Simulation summary

Crystal  Space group  Method  Result
HfZrS₂Se₂  P3m1  PBE+rVV10L  theoretical smallest direct gap 1.193 eV
TaNBr  P3m1  PBE+D3(BJ)  lattice parameter a 3.252 angstrom; c-axis length 22.45 angstrom; ρ 8.879 g/cc; average nearest-neighbor distance 2.271 angstrom; shortest center-to-vertex distance in the N coordination polyhedron 1.707 angstrom; first-shell N bond distance (max.) 2.066 angstrom
In₃BP₃Sb  P3m1  DFT (PBE)  mean density of states in a window of roughly ±0.2 eV centred on E_F 0.221 states/eV per atom
AsTaO₄  Cmmm  GW (G0W0@PBE)  theoretical electronic band gap 1.57 eV